First-principles data

Crystal	Space group	Theory	F_vib including zero-point energy at 50 K [meV per atom]	F_vib including zero-point energy at 100 K [meV per atom]	F_vib including zero-point energy at 200 K [meV per atom]	F_vib including zero-point energy at 298 K [meV per atom]	F_vib including zero-point energy at 600 K [meV per atom]	F_vib including zero-point energy at 1000 K [meV per atom]
Sr4Zr4O11	P1	r²SCAN	53	50	38	17	-86	-280
dicalcium ruthenate	Pbca	r²SCAN	62	60	52	36	-51	-223
Ba3SrSb2O9	P-1	r²SCAN	54	51	36	13	-96	-297
ordered CdTe0.5Se0.5	P-4m2	r2SCAN+rVV10	19	11	-19	-61	-233	-521
Ba2YFeO5	P21/c	r2SCAN+U	50	47	32	9	-102	-306
ZrV3O9	Cc	r2SCAN+U	71	69	58	39	-52	-228
Zn2GaPN4	I-4	r²SCAN	86	85	78	65	-6	-153
C4H9NaO7	P-1	r2SCAN+rVV10	194	192	185	174	117	1
Sm3MnAlS7	P63	r²SCAN	38	34	18	-9	-132	-354
Ni5Al3	Cmmm	r²SCAN	45	43	32	11	-94	-292
pyrochlore thulium stannate	-	r²SCAN	64	62	52	34	-57	-234
BaWO4	P21/c	r²SCAN	64	62	49	28	-71	-257
AuIrF6	P-1	r2SCAN+rVV10	51	47	32	8	-104	-311
KAuSe2	P4/mbm	r2SCAN+rVV10	22	16	-10	-47	-206	-477
AlMoO4	Cmmm	r2SCAN+U	80	79	74	62	-7	-152
TbPt2Si2	I4/mmm	r²SCAN	32	27	4	-29	-171	-419
KLiMnO2	C2/m	r2SCAN+U	55	53	42	22	-77	-265
1T-Gd2CCl2	P-3m1	r2SCAN+rVV10	36	33	15	-13	-140	-367
MgVF6	P-1	r2SCAN+U	59	57	47	28	-66	-247
Cu2MgSiSe4	Pmn21	r²SCAN	33	28	8	-22	-158	-397
calcium cyanamide	R-3m	r²SCAN	102	101	93	78	0.0	-153
hexagonal cesium nickel fluoride	P63/mmc	r2SCAN+U	40	36	18	-10	-135	-360
NiFeGaO4	Imma	r2SCAN+U	69	68	61	48	-30	-189
ScHf6N8	Fm-3m	r²SCAN	65	63	54	37	-51	-223